Computed values

| compound | system | functional | remark | ¹H Fermi contact hyperfine coupling [MHz] | smallest-magnitude principal value of the ¹H hyperfine tensor [MHz] | middle eigenvalue of the ¹H hyperfine matrix (ordered by magnitude) [MHz] | principal value of A(¹H) with the largest magnitude [MHz] |
|---|---|---|---|---|---|---|---|
| amorphous InGaZnO<sub>4</sub> quenched at 270 K/ps | H atom (neighbours Zn at 1.59 Å (which has 3 O), Zn at 1.68 Å (3 O); nearest O at 2.51 and 2.57 Å) at an O vacancy holding one H (charge 0; as H on metal; the missing O was bonded to 2 In and 2 Zn; nearest metals Zn at 1.7 Å, Zn at 1.7 Å, In at 2.7 Å, Ga at 3.0 Å and In at 3.2 Å) | HSE06 on r2SCAN geometries | not checked against measurements; a learned potential made the glass; the structure isn't a minimum in HSE06; it may ionize in a larger cell; this form is never the stable one in HSE06 | 7.5 | 6.1 | 6.9 | 9.5 |